First-principles data

[DFT (r2SCAN)] Cu3Cr4S8 [R3m]: mean Cu Bader volume = 13.4 Å3, mean Cr Bader volume = 9.6 Å3, mean S Bader volume = 22.1 Å3
[DFT (r2SCAN)] CsRb2AgF4 [Cmcm]: mean Cs Bader volume = 36.3 Å3, mean Rb Bader volume = 25.6 Å3, mean Ag Bader volume = 21.0 Å3, mean F Bader volume = 17.6 Å3
[r²SCAN+rVV10] C15H11F2NO [P-1]: mean C Bader volume = 9.9 Å3, mean H Bader volume = 6.0 Å3, mean O Bader volume = 18.0 Å3, mean N Bader volume = 13.4 Å3, mean F Bader volume = 15.5 Å3
[DFT (r2SCAN)] Ag3GaAl2 [P2_1/m]: mean Ag Bader volume = 19.0 Å3, mean Ga Bader volume = 16.6 Å3, mean Al Bader volume = 13.0 Å3
[r²SCAN+rVV10] K3Au3Bi2 [R-3m]: mean K Bader volume = 22.0 Å3, mean Au Bader volume = 29.1 Å3, mean Bi Bader volume = 43.5 Å3
[DFT (r2SCAN)] ScMo3 [Immm]: mean Sc Bader volume = 10.2 Å3, mean Mo Bader volume = 18.8 Å3
[DFT (r2SCAN)] La3Mg4Ge4 [Immm]: mean La Bader volume = 26.3 Å3, mean Mg Bader volume = 8.7 Å3, mean Ge Bader volume = 37.8 Å3
[DFT (r2SCAN)] ZrFe10Si2 [Immm]: mean Zr Bader volume = 13.8 Å3, mean Fe Bader volume = 12.0 Å3, mean Si Bader volume = 14.4 Å3
[DFT (r2SCAN)] TiRuSi [Pnma]: mean Ti Bader volume = 10.1 Å3, mean Ru Bader volume = 19.4 Å3, mean Si Bader volume = 13.8 Å3
[DFT (r2SCAN)] RhAg4Zn5 [P4/mmm]: mean Rh Bader volume = 16.7 Å3, mean Ag Bader volume = 17.7 Å3, mean Zn Bader volume = 12.6 Å3
[DFT (r2SCAN)] Mn2Fe3Al3 [Immm]: mean Mn Bader volume = 13.8 Å3, mean Fe Bader volume = 15.6 Å3, mean Al Bader volume = 10.2 Å3
[DFT (r2SCAN)] Mg6AlS8 [Fm-3m]: mean Mg Bader volume = 5.6 Å3, mean Al Bader volume = 4.7 Å3, mean S Bader volume = 29.6 Å3
[DFT (r2SCAN)] Tl2Zr(PO4)2 [P-3]: mean Tl Bader volume = 31.4 Å3, mean Zr Bader volume = 10.0 Å3, mean P Bader volume = 2.7 Å3, mean O Bader volume = 16.4 Å3
[DFT (r2SCAN)] K2CdPdO4 [P2/m]: mean K Bader volume = 17.1 Å3, mean Cd Bader volume = 14.7 Å3, mean Pd Bader volume = 12.0 Å3, mean O Bader volume = 12.7 Å3
[DFT (r2SCAN)] RhZnGa2 [Cmcm]: mean Rh Bader volume = 18.0 Å3, mean Zn Bader volume = 13.2 Å3, mean Ga Bader volume = 14.4 Å3
[DFT (r2SCAN)] Bi6AsO12 [R-3]: mean Bi Bader volume = 18.0 Å3, mean As Bader volume = 6.3 Å3, mean O Bader volume = 13.7 Å3